First-principles data

Pb2CdSe2Te in Immm, neutral v_Te, 30-atom host supercell, chemical potentials taken from the elemental phases
functional: r²SCAN
defect formation energy: 2.23 eV